Calculated properties

compound & symmetry & system & functional & average DOS within approximately ±0.4 eV of the Fermi level [states/eV per atom] & spin polarisation near the Fermi level [%] & total spin magnetic moment of the cell [μ_B] & maximum spin magnetic moment on a single atom [μ_B] \\
\hline
Fe$_3$Co$_2$Ni$_5$ & P3m1, no. 156 & Zn-on-Co substitution (next to 6 Co and 6 Ni), with 25% zinc & r2SCAN & 0.909 & -67.49 & 28.53 & 2.782 \\